Calculations on Y5CSe4 (space group I4/mmm) with DFT (r2SCAN) yield a shortest Y–C bond length of 2.35 Å and a shortest Y–Se bond length of 2.84 Å.